## 2H-WSe2, O_Se–V_Se complex, 2H polytype, at the measured lattice, charge 0, C3v symmetry, local vibrational mode: the 2nd highest of 2, 2-fold degenerate
HSE results
vibrational frequency in the harmonic approximation: 505 cm-1

## hexagonal 2H-WS2 (P63/mmc) with S sites 2.08% occupied by Sb (7.7×10²⁰ dopants/cm³), periodically doped bulk layered solid, neutral dopants, cell held at the pristine r2SCAN+rVV10 size and shape, no spin-orbit interaction
TASK on r2SCAN+rVV10 geometries results
remark: not checked against measurements
change in energy on doping of the lowest level arising from the conduction band edge splitting: -0.012 eV
Bloch spectral weight of the lowest-lying level of the split CB edge: 85 %
dopant-induced shift of the second-lowest CBM sublevel: 0.082 eV
unfolded spectral weight of the second-lowest component of the split conduction band minimum: 10 %

## diamond cubic Si (space group Fd-3m), Ge on Si's site next to S on Si's site, charge +1, spin 1/2, about C3v symmetry, nucleus: S with 3 Si at 2.34 Å, part of the defect, 2.87 Å from the atom with the most spin
DD-PBE0 on HSE06 geometries results
³³S quadrupolar coupling constant CQ: 14.3 MHz
atomic spin population (Voronoi partitioning): 0.052 electrons

## reaction TiCp(NH)Cl3* + H* → TiCp(NH)Cl2* + HCl* on N/Ti-terminated TiN(100)
harmonic transition-state theory on r2SCAN+rVV10//rev-vdW-DF2 results
remark: the same calculation in rev-vdW-DF2 missed its lab check on barriers; a reactant or product has no intact minimum
log10(kf/s⁻¹) at 200 °C, per site at unit coverages: -8.6
log10(kf/s⁻¹) at 300 °C, per site at unit coverages: -4.8
log10(kf/s⁻¹) at 400 °C, per site at unit coverages: -2.2

## amorphous In-Ga mixed oxide with a molar In-to-Ga ratio of 2:1, O atom (neighbours Ga at 1.94 Å (which has 5 O), Ga at 2.09 Å (5 O), In at 2.17 Å (6 O), In at 2.22 Å (5 O)), undefected host, quenched structure no. 1, broadening width 1 eV, energies corrected to reproduce the experimental peak in ZnO
r2SCAN with a full core hole results
remark: not checked against measurements; a learned potential made the glass
O K-edge σ_abs at peak 1 of 3: 1.45 Mb
peak absorption cross section at the oxygen K edge (2nd peak out of 3): 0.71 Mb
σ_abs at the 3rd of 3 O K-edge peaks: 0.76 Mb

## a-Si2N2O (1.7 NH2 nm⁻², 3.4 OH nm⁻², 3.4 NH nm⁻²), etch step (*N)(*O)2Si(NH2) + HF(g) → (*O)2SiF(NH2) + *NH (HF breaking the Si-N back bond), 1.18 nm² slab cell, reaction at the Si with starting bonds of 1.63 and 1.64 Å to O and 1.71 and 1.72 Å to N, of which the 1.72 Å one is cleaved
r2SCAN+rVV10 results
remark: not checked against measurements; one patch of a glass that a learned potential made; one site of one small amorphous model; the surface is metastable, as it has a lower form
pre-reaction adsorption energy (negative = favorable): -0.99 eV

## amorphous In-Zn oxide (In:Zn = 1:3), In atom (neighbours O at 2.05, 2.13, 2.22, 2.23, 2.28 and 2.44 Å; nearest metal In at 3.20 Å; 2.62 Å from the defect) at interstitial H (charge +1; as a hydroxyl; nearest metals Zn at 2.4 Å, In at 2.5 Å, Zn at 2.5 Å, In at 2.6 Å and Zn at 3.0 Å)
HSE06 on r2SCAN geometries results
remark: such values missed their lab check, which had only other elements; a learned potential made the glass
¹¹⁵In nuclear quadrupole coupling constant (C_Q): 285 MHz
ηQ: 0.69

## gas-phase dissociative ionization e⁻ + BMe3(OMe2) → BMe3 + Me2O⁺ + 2 e⁻
PBE0-D3(BJ)//ωB97X-D3(BJ) results
remark: not checked against measurements
thermochemical threshold at 0 K: 9.71 eV

## ZrN (space group Fm-3m), Os on Zr's site, rich limits set by the pure elements or spontaneous vacancies, ignoring other compounds
optB86b-vdW on r2SCAN geometries results
remark: not checked against measurements
heat of solution of bulk osmium at the Zr-rich limit: 5.64 eV
heat of solution of bulk osmium at the N-rich limit: 2.82 eV

## metathesis reaction SiH2ClCH2CH3 + Zn(C2H5)2 → SiH2(CH2CH3)2 + Zn(C2H5)Cl in the gas phase
transition-state theory with Eckart tunneling on PW6B95-D3(BJ)//ωB97X-D3(BJ) results
remark: not checked against measurements
log10 of the high-pressure-limit rate constant (cm³ molecule⁻¹ s⁻¹) at 100 °C: -28.1
log10 of the high-pressure-limit rate constant (cm³ molecule⁻¹ s⁻¹) at 200 °C: -25.5
log10 of the high-pressure-limit rate constant (cm³ molecule⁻¹ s⁻¹) at 300 °C: -23.8
log10 of the high-pressure-limit rate constant (cm³ molecule⁻¹ s⁻¹) at 400 °C: -22.6

## adsorbate-free (111) surface of CoSi2 with Si/Co/Si as its top three atomic layers, surface Co atom (bonded to 7 Si, and to Cl of the adsorbate; 0.4 Å below the adsorbate-free surface's top heavy atom) beside intact adsorbed MoOCl4, coverage 0.91 × 10¹⁴ cm⁻²
r2SCAN+rVV10 results
remark: partly dissociated, with a bond stretched by over 18%; at best metastable, as a reacted form is lower
shortest Co-Si bond distance: 2.29 Å
maximum Co–Si bond length: 2.43 Å
Co–Cl(ads) bond length: 2.36 Å

## Co/Ru(0001) (single Co adatom, 0.25 ML N)
GGA-PBEsol results
remark: the same calculation in r2SCAN+rVV10 missed its lab check on metal adatoms; the added element's arrangement is assumed
E_ads (vs. isolated atom, negative = bound): -4.496 eV